{"formula": "cubic gold zinc germanide (Au2ZnGe)", "sg": "Fm-3m, cubic", "xc": "HSEsol", "electronic DOS in a window of about ±0.2 eV centered on the Fermi energy [states/eV per atom]": 0.393, "Fermi velocity averaged over the Fermi surface [10⁵ m/s]": 9.943}
{"formula": "orthorhombic titanium platinum lead silicide (Ti3Pt3PbSi2)", "sg": "Imm2, orthorhombic", "case": "at the lattice parameters of Ti3Pt3GeSi2", "xc": "BEEF-vdW", "calculated minimum direct band gap [eV]": 1.038}
{"formula": "tetragonal yttrium iron zinc carbide (Y2FeZnC)", "sg": "P4/mmm, tetragonal", "case": "uniaxial strain ∥ [110]: +1.2%", "xc": "PBEsol", "wavenumber of the lowest-lying optical phonon at the Brillouin zone centre (negative if imaginary) [1/cm]": 48.72}
{"formula": "tetragonal Mg-Ni-Pt-Pd compound Mg6NiPtPd4", "sg": "I4/mmm, tetragonal", "xc": "rMS-RPBEl", "electronic DOS in a window of about ±0.4 eV centered on the Fermi energy [states/eV per atom]": 0.298}
{"formula": "rhombohedral ordered Cd0.2Zn0.8Se0.4Te0.6", "sg": "R3m, rhombohedral", "case": "+2% uniaxial deformation along [1-100], cell otherwise fixed", "xc": "r2SCAN", "remark": "without LO-TO splitting", "highest optical phonon frequency at Γ [1/cm]": 220}
{"formula": "orthorhombic hafnium niobium titanium nitride (HfNbTi2N4)", "sg": "Cmmm, orthorhombic", "xc": "TM", "electronic DOS in a window of about ±0.2 eV centered on the Fermi energy [states/eV per atom]": 0.421}
{"formula": "orthorhombic ordered Mg0.4Cd0.4Hg0.2S", "sg": "Imm2, orthorhombic", "xc": "MACE-MPA-0 (machine-learned potential)", "V/N [Å3/atom]": 25}
{"formula": "Sn3S4Se2", "sg": "P3m1", "xc": "r2SCAN+rVV10", "remark": "without LO-TO splitting", "highest optical phonon frequency at Γ [1/cm]": 346}
{"formula": "rhombohedral Ta-Nb-Cu-Al compound TaNbCuAl3", "sg": "R3m, rhombohedral", "case": "uniaxial strain ∥ [1-100]: +2%", "xc": "PET-MAD-S 1.6 (machine-learned potential)", "E_strain [meV per atom]": 4.791, "applied uniaxial stress (σ > 0 for tension) [GPa]": 4.984}
{"formula": "SbInF6", "sg": "R-3", "xc": "r2SCAN", "average nearest-neighbor distance [Å]": 2.098, "average distance from the In site to its 6 nearest neighbors [Å]": 2.084}
{"formula": "Na4Zr2Se3S3", "sg": "Cm", "xc": "PET-OMat-S+D3(BJ) (machine-learned potential)", "remark": "without LO-TO splitting", "highest optical phonon frequency at Γ [1/cm]": 405}
{"formula": "tetragonal Ba-Ca-Mg compound BaCaMg", "sg": "I4mm, tetragonal", "case": "+1% biaxial strain parallel to (110)", "xc": "HSE06", "V/N [Å3/atom]": 44}
{"formula": "cubic Ti-Ru-Al compound TiRuAl2", "sg": "F-43m, cubic", "case": "+1.2% biaxial strain parallel to (001)", "xc": "PBE0", "calculated minimum direct band gap [eV]": 1.561}
{"formula": "AlB2PAs2", "sg": "Imm2", "case": "+1.2% uniaxial strain along [010]", "xc": "PBEsol", "E_strain [meV per atom]": 1.449, "applied uniaxial stress (σ > 0 for tension) [GPa]": 2.496}
{"formula": "tetragonal scandium hafnium vanadium oxide (Sc2HfVO)", "sg": "P4/mmm, tetragonal", "xc": "PBEsol", "remark": "not the ground state", "formation energy [eV per atom]": -1.1}
{"formula": "ScGa2AlO6", "sg": "R-3", "xc": "r2SCAN", "CBM effective mass [m₀]": 0.42}